Relaxed structures from a DFT study of these cases:
- the reaction Co* + N2H4(g) → Co(N2H4)* at the added Co atom (originally bonded to 4 Cl) on CoCl2(10-14) with one added CoCl2 unit
- the reaction Co(N2H4)* + 2 Cl* → CoCl2(N2H4)(g) at the added Co atom (originally bonded to 4 Cl) on CoCl2(10-14) with one added CoCl2 unit
- the reaction Co* + 2 Cl* → CoCl2(g) at the added Co atom (originally bonded to 4 Cl) on CoCl2(10-14) with one added CoCl2 unit
- the reaction Co* + 2 Cl* + N2H4(g) → CoCl2(N2H4)(g) at the added Co atom (originally bonded to 4 Cl) on CoCl2(10-14) with one added CoCl2 unit
- the etch reaction CoCl2(s) + N2H4(g) → CoCl2(N2H4)(g) of bulk CoCl2 (R-3m)
- the added Co atom (originally bonded to 4 Cl) carrying 1 N2H4 on CoCl2(10-14) with one added CoCl2 unit

They can include metastable forms and reference structures, such as a clean host or a free molecule. Learned potentials proposed many of the starting structures, and made any amorphous part.

A slab (50 Cl, 25 Co, 4 H and 2 N atoms, net moment 75 μB), relaxed in r2SCAN+rVV10 with the first 18 atoms held:
81
Lattice="12.6963 0 0 4.9352 11.6979 0 0 0 30" pbc="T T F"
Cl 12.586 0.162 6.004
Cl 2.826 2.115 6
Cl 5.766 4.064 6.002
Cl 8.706 6.013 6.003
Cl 11.646 7.96 6.004
Cl 14.584 9.909 6.005
Cl 7.898 0.851 6.411
Cl 10.836 2.801 6.411
Cl 13.774 4.753 6.413
Cl 4.016 6.702 6.414
Cl 6.955 8.65 6.414
Cl 9.894 10.598 6.411
Co 10.335 0.365 6.519
Co 13.272 2.317 6.518
Co 3.514 4.268 6.518
Co 6.454 6.216 6.52
Co 9.395 8.165 6.52
Co 12.332 10.114 6.519
Co 7.796 1.007 8.818
Co 10.733 2.955 8.818
Co 13.671 4.913 8.825
Co 3.906 6.867 8.836
Co 6.842 8.816 8.83
Co 9.787 10.76 8.819
Cl 10.2 0.57 8.858
Cl 5.411 1.412 8.868
Cl 13.137 2.524 8.854
Cl 8.35 3.361 8.864
Cl 3.377 4.481 8.854
Cl 11.29 5.306 8.868
Cl 6.308 6.435 8.857
Cl 14.228 7.265 8.899
Cl 9.247 8.38 8.854
Cl 4.457 9.223 8.905
Cl 12.195 10.323 8.855
Cl 7.399 11.163 8.883
Cl 7.733 1.107 11.254
Co 5.362 1.504 11.313
Cl 2.963 1.942 11.293
Cl 10.667 3.051 11.255
Co 8.284 3.46 11.305
Cl 5.883 3.89 11.302
Cl 13.607 4.989 11.271
Co 11.22 5.393 11.313
Cl 8.815 5.837 11.29
Cl 3.849 6.95 11.287
Cl 11.745 7.759 11.28
Cl 6.787 8.91 11.279
Co 4.39 9.321 11.342
Cl 9.734 10.852 11.26
Co 7.357 11.257 11.326
Co 14.156 7.34 11.358
Cl 14.692 9.695 11.435
Cl 4.975 11.697 11.409
Co 2.885 2.177 13.618
Co 5.796 4.093 13.648
Co 8.7 6.036 13.632
Co 11.608 8.009 13.606
Cl 5.286 1.663 13.736
Cl 8.201 3.599 13.719
Cl 11.104 5.534 13.729
Co 12.674 0.12 13.816
Cl 10.249 0.532 13.803
Cl 13.99 7.427 13.791
Cl 4.338 9.419 13.758
Cl 7.355 11.425 13.767
Co 14.576 9.803 13.891
Cl 12.246 10.181 13.977
Cl 13.318 2.411 14.111
Cl 3.546 4.312 14.179
Cl 6.459 6.248 14.17
Cl 9.371 8.186 14.169
N 17.61 11.664 15.966
Co 9.862 0.53 16.081
H 12.101 1.853 16.211
H 4.54 10.747 16.216
H 0.937 0.037 16.305
Cl 14.757 9.966 16.307
N 11.828 0.949 16.601
Cl 8.588 1.937 17.077
H 11.987 0.974 17.606

A slab (50 Cl, 25 Co, 4 H and 2 N atoms, net moment 75 μB), relaxed in r2SCAN+rVV10 with the first 18 atoms held:
81
Lattice="12.6963 0 0 4.9352 11.6979 0 0 0 30" pbc="T T F"
Cl 12.586 0.162 6.004
Cl 2.826 2.115 6
Cl 5.766 4.064 6.002
Cl 8.706 6.013 6.003
Cl 11.646 7.96 6.004
Cl 14.584 9.909 6.005
Cl 7.898 0.851 6.411
Cl 10.836 2.801 6.411
Cl 13.774 4.753 6.413
Cl 4.016 6.702 6.414
Cl 6.955 8.65 6.414
Cl 9.894 10.598 6.411
Co 10.335 0.365 6.519
Co 13.272 2.317 6.518
Co 3.514 4.268 6.518
Co 6.454 6.216 6.52
Co 9.395 8.165 6.52
Co 12.332 10.114 6.519
Cl 10.21 0.573 8.849
Co 7.794 1.027 8.792
Co 10.744 2.951 8.816
Co 13.688 4.908 8.838
Cl 9.235 8.367 8.848
Co 6.826 8.808 8.831
Cl 12.193 10.333 8.846
Co 9.773 10.76 8.799
Cl 5.385 1.431 8.853
Cl 13.157 2.523 8.861
Cl 8.359 3.383 8.868
Cl 3.386 4.473 8.867
Cl 11.305 5.303 8.873
Cl 6.303 6.414 8.859
Co 3.912 6.86 8.853
Cl 14.24 7.267 8.92
Cl 4.448 9.202 8.946
Cl 7.383 11.161 8.904
Cl 7.769 1.112 11.182
Cl 9.739 10.822 11.193
Co 5.349 1.515 11.254
Cl 10.692 3.034 11.252
Co 8.308 3.45 11.317
Cl 13.632 5.009 11.292
Co 11.244 5.369 11.309
Cl 8.832 5.827 11.341
Cl 3.839 6.938 11.346
Cl 11.742 7.745 11.268
Cl 6.768 8.842 11.272
Cl 5.897 3.884 11.41
Co 14.163 7.377 11.371
Co 4.403 9.285 11.435
Co 7.364 11.208 11.355
Cl 4.989 11.671 11.414
Cl 14.744 9.722 11.465
Cl 2.995 1.848 11.656
Cl 12.073 10.3 13.495
Cl 5.616 1.474 13.621
Co 11.618 7.964 13.591
Co 12.514 0.091 13.739
Cl 11.16 5.505 13.721
Co 8.743 5.946 13.694
Cl 7.361 10.998 13.737
Cl 8.317 3.537 13.754
Co 5.936 3.956 13.792
Cl 13.936 7.553 13.843
Cl 4.26 9.469 13.932
Cl 10.267 0.52 13.983
Co 14.485 9.968 13.965
Co 3.193 1.604 14.196
Cl 6.522 6.161 14.266
Cl 9.451 8.11 14.329
Cl 3.799 3.865 14.633
Cl 0.861 1.896 14.676
H 9.301 10.652 15.118
Co 11.831 11.475 15.544
N 9.739 11.183 15.875
N 4.032 0.714 16.017
Cl 13.622 10.175 16.23
H 4.683 1.393 16.428
H 3.27 0.555 16.672
Cl 7.022 1.659 16.682
H 9.631 10.625 16.719

A molecule (2 Cl, 1 Co, 4 H and 2 N atoms, net moment 3 μB), relaxed in r2SCAN+rVV10:
9
pbc="F F F"
Co -0.398 -1.443 0.53
Cl -1.065 -1.818 -1.474
Cl -0.038 -2.155 2.484
N -0.03 0.566 0.35
N 0.816 0.837 -0.783
H 0.457 0.879 1.184
H -0.921 1.062 0.303
H 0.458 0.262 -1.541
H 0.72 1.811 -1.052

A molecule (2 Cl, 1 Co, 4 H and 2 N atoms, net moment 3 μB), relaxed in r2SCAN+rVV10:
9
pbc="F F F"
Co 0.025 1.474 0.261
Cl 0.054 2.199 2.242
Cl 0.489 1.749 -1.816
N -0.603 -0.454 0.14
N 0.407 -1.365 -0.4
H -1.405 -0.546 -0.479
H -0.9 -0.847 1.03
H 0.749 -0.888 -1.234
H 1.183 -1.323 0.256
